* Al6AsP2Sb3 in Cm: DFT-HSE06 calculated band gap E_g 1.1 eV